| crystal | case | functional | remark | initial-state Mo 3d binding energy shift due to the defect, for a single atom 4.1 Å from the defect centre [eV] | initial-state O 1s binding energy shift due to the defect, for a single atom 4.3 Å from the defect centre [eV] |
|---|---|---|---|---|---|
| a-HfO2 on monolayer MoS2 | S vacancy (charge -2; spin moment 2 μB; 1.5 Å into the monolayer MoS2 from the interface; nearest its centre are Mo at 2.3 Å, Mo at 2.4 Å and Mo at 2.5 Å) in a stack | PBEsol on HSE06+D3(BJ) geometries | atoms' shifts narrowly missed their lab check; one small model of the interface | -0.59 | -0.08 |